Formula & Space group & System & Theory & Remark & Result \\
\hline
OSG network (SiCOH) of composition Si27C18O45H54 with 1.5 silicon atoms per CH3 group & - & one CH4 molecule, lowest-energy interstitial site of one cell, centre 2.68 Å from the nearest pristine host atom, shortest nonbonded contact H···H 2.36 Å & r²SCAN+rVV10 & not checked against measurements; the glass is a bond-switching model & binding energy of the dissolved species in the host (free gas as zero, negative if bound) -0.26 eV; solution-energy zero-point correction ΔE_ZPE 0.05 eV \\
an extra Sb atom in fluorosilicate glass (SiOF) with 7% F & - & charge +3, Fermi level at mid-gap, mean over cells' lowest sites & DD-PBE0 on r²SCAN geometries & not checked against measurements; the glass is a bond-switching model & incorporation energy relative to an isolated Sb atom 4.06 eV \\
interstitially incorporated Ru in amorphous Y2Si2O7 & - & charge +4, Fermi level at the gap centre, ⟨lowest-energy site⟩ averaged over the simulation cells & DD-PBE0 on r²SCAN geometries & not checked against measurements; a learned potential made the glass & incorporation energy relative to an isolated Ru atom -0.82 eV \\
interstitially incorporated Cu in amorphous GeO2 & - & net charge 0, mean of per-cell minimum-energy sites & r2SCAN meta-GGA & not checked against measurements; a learned potential made the glass & E_sol (ref. bulk Cu) 1.45 eV; incorporation energy relative to an isolated Cu atom -2.44 eV \\
amorphous SiO2 & - & one Xe atom, at one cell's lowest site, centred 3.54 Å from the nearest atom of the undisturbed glass, closest contact Xe to O 3.58 Å & PBE0-D3(BJ) on r²SCAN+rVV10 geometries & not checked against measurements; a learned potential made the glass & binding energy of the dissolved species in the host (free gas as zero, negative if bound) -0.49 eV \\
extra lanthanum atom in organosilicate glass (SiCOH) with one methyl group per three Si & - & charge +2, Fermi level at the gap centre, ⟨lowest-energy site⟩ averaged over the simulation cells & DD-PBE0 on r²SCAN geometries & not checked against measurements; the glass is a bond-switching model & incorporation energy relative to an isolated La atom -4.72 eV \\
interstitially incorporated Sn in amorphous Si3N4 & - & net charge 0, mean of per-cell minimum-energy sites & PBEsol on r²SCAN geometries & not checked against measurements; a learned potential made the glass; the guest binds to a flaw of the glass in some cells; this method may prefer other sites & E_sol (ref. bulk Sn) 1.46 eV; incorporation energy relative to an isolated Sn atom -2.10 eV \\
interstitially incorporated Na in amorphous Ta50C25N25 & - & seeded in the largest open-volume sites and relaxed, site-averaged & PBEsol on r²SCAN geometries & not checked against measurements; a learned potential made the glass; the glass settled further at some sites & E_sol (ref. bulk Na) 1.30 eV \\
extra magnesium atom in amorphous hydrogenated silicon carbide (a-SiC:H) with H content of 42% & - & net charge 0, mean of per-cell minimum-energy sites & r²SCAN+rVV10 on r²SCAN geometries & not checked against measurements; the glass is a bond-switching model & E_sol (ref. bulk Mg) 0.79 eV; incorporation energy relative to an isolated Mg atom -1.03 eV \\
cubic Ag & Fm-3m & bound vacancy–oxygen pair, oxygen uptake from gaseous O2 at a site bordered by 4 Ag, counting the cost of creating the vacancy & r²SCAN+rVV10 on rescaled r²SCAN geometries & not checked against measurements & heat of solution without zero-point correction 0.43 eV; ZPE-corrected solution energy (ZPE from r2SCAN) 0.42 eV \\
an extra Rh atom in amorphous Zr41Si11N48 & - & relaxed from the largest voids, mean over sites & r2SCAN meta-GGA & not checked against measurements; a learned potential made the glass & E_sol (ref. bulk Rh) -0.21 eV \\
WSi2 & I4/mmm & interstitial Ag & optB86b-vdW on r²SCAN geometries & not checked against measurements; may not be converged with the cell's size & dissolution energy of Ag, referenced to bulk Ag 6.73 eV \\
cubic Ni3Si & Pm-3m & V_Ni–F complex, F neighbouring 1 Si and 2 Ni, vacancy creation included, F from HF precursor giving off H2, Ni removed to its elemental phase & r2SCAN meta-GGA & not checked against measurements & heat of solution without zero-point correction 3.86 eV; zero-point-corrected energy of solution ΔE_sol 3.80 eV \\
AlN glass & - & one Ar atom, lowest-energy site in one cell, centered 0.78 Å from the nearest atom of the pristine glass, shortest contact Ar–Al 2.52 Å & PBE0-D3(BJ) on r²SCAN+rVV10 geometries & not checked against measurements; a learned potential made the glass; bonds of the glass change & binding energy of the dissolved species in the host (free gas as zero, negative if bound) 2.69 eV \\
Si2N2O glass & - & one H2 molecule, lowest-energy site in one cell, centered 2.44 Å from the nearest atom of the pristine glass, shortest contact H–O 2.21 Å & rev-vdW-DF2 on r²SCAN+rVV10 geometries & not checked against measurements; a learned potential made the glass & binding energy of the dissolved species in the host (free gas as zero, negative if bound) 0.03 eV \\
amorphous sp² network of BN & - & one NH3 molecule, lowest-energy site in one cell, centered 2.07 Å from the nearest atom of the pristine glass, shortest contact N–B 1.62 Å & PBE0-D3(BJ) on r²SCAN+rVV10 geometries & not checked against measurements; the glass is a bond-switching model; for the intact gas, which may also react with the glass & binding energy of the dissolved species in the host (free gas as zero, negative if bound) -1.50 eV \\
interstitial La impurity in carbon-doped silicon oxide (SiCOH) with 2 CH3 per 3 Si & - & charge +1, Fermi level at the gap centre, ⟨lowest-energy site⟩ averaged over the simulation cells & HSE06 on r²SCAN geometries & not checked against measurements; the glass is a bond-switching model & incorporation energy relative to an isolated La atom -4.84 eV \\
cubic CoSi2 & Fm-3m & tantalum in an interstitial position (Ta_i) & PBEsol on r²SCAN geometries & not checked against measurements & dissolution energy of Ta, referenced to bulk Ta 0.26 eV \\
Si4O5N2 glass & - & one HCl molecule, lowest-energy site in one cell, centered 3.14 Å from the nearest atom of the pristine glass, shortest contact H–O 1.89 Å & r²SCAN+rVV10 & not checked against measurements; a learned potential made the glass; for the intact gas, which may also react with the glass & binding energy of the dissolved species in the host (free gas as zero, negative if bound) -0.48 eV; solution-energy zero-point correction ΔE_ZPE 0.05 eV \\
Al3Sc & Pm-3m & Ir on Sc's site, rich limits set by the pure elements or spontaneous vacancies, ignoring other compounds & RPBE on r²SCAN geometries & not checked against measurements & solution energy of Ir under Al-rich conditions, relative to bulk Ir -0.62 eV; solution energy of Ir under Sc-rich conditions, relative to bulk Ir 1.13 eV \\
cubic NiAl & Pm-3m & copper incorporated on the aluminum sublattice (Cu_Al) & r2SCAN meta-GGA & not checked against measurements & solution energy of Cu relative to bulk Cu and bulk Al 1.22 eV \\
OsAl & Pm-3m & H trapped at a vacancy of Os, H next to 1 Os and 4 Al, including the vacancy's formation, H taken from H2 gas, removed Os referred to the pure element & PBEsol on rescaled r²SCAN geometries & not checked against measurements & heat of solution without zero-point correction 1.07 eV; ZPE-corrected solution energy (ZPE from r2SCAN) 1.14 eV \\
cubic TiN & Fm-3m & silicon in an interstitial position (Si_i) & optB86b-vdW on r²SCAN geometries & not checked against measurements & dissolution energy of Si, referenced to bulk Si 8.02 eV \\
hexagonal TiB2 & P6/mmm & V_Ti–O complex, O uptake from H2O with H2 evolution, at a site bordered by 2 B, counting the cost of creating the vacancy by moving one Ti to its elemental phase & RPBE on rescaled r²SCAN geometries & not checked against measurements & heat of solution without zero-point correction 8.06 eV; ZPE-corrected solution energy (ZPE from r2SCAN) 7.87 eV \\